{"compound": "4H-SiC", "space_group": "No. 186", "system": "silicon interstitial, 4H polytype, charge +4, C3v symmetry, atom: the defect's Si, with 4 C and 6 Si as neighbours", "method": "DFT-r2SCAN", "on-site IFC along the stiffest principal axis (rest of the lattice fixed) [eV/Å²]": 32.6, "intermediate principal value of the onsite force-constant tensor Φii (all other atoms clamped) [eV/Å²]": 32.3, "smallest eigenvalue of the on-site force-constant matrix with all other atoms held fixed [eV/Å²]": 32.2}
{"compound": "alpha-quartz SiO2", "space_group": "P3221", "system": "N on O's site next to Sn on Si's site, charge -1, C1 symmetry, atom: the defect's N, with 1 Si and 1 Sn as neighbours", "method": "DFT-r2SCAN", "on-site IFC along the stiffest principal axis (rest of the lattice fixed) [eV/Å²]": 52.0, "intermediate principal value of the onsite force-constant tensor Φii (all other atoms clamped) [eV/Å²]": 16.6, "smallest eigenvalue of the on-site force-constant matrix with all other atoms held fixed [eV/Å²]": 3.04}